First-principles data

transition-state theory on r²SCAN+rVV10 gives the reaction Mo(CO)6 → Mo(CO)5* + CO* at a full inhibitor layer of benzotriazole (bound by benzotriazole → C6H4N3* + ½ H2; 5.0 per nm²), less one molecule per cell, on clean TiN(100) (at a gas pressure of 10 Pa, in a 1.78 nm² simulation cell) (remark: not checked against measurements; a higher saddle may lie on the way; a structure isn't fully relaxed; with estimated vibrations) a log10 of the reverse rate constant in s⁻¹ (250 °C) of -2.9.
transition-state theory on rev-vdW-DF2//r²SCAN+rVV10 predicts that (benzene)(1,3-cyclohexadiene)ruthenium adsorbed on (0001) surface of β-Si3N4 with 6.0 OH and 6.0 NH groups per square nanometre (at a gas pressure of 10 Pa, in a 1.50 nm² simulation cell) (remark: not checked against measurements; the slab has a lower form) has a log10 of the equilibrium fractional coverage by the intact molecule, ignoring reactions (250 °C) of -9.1.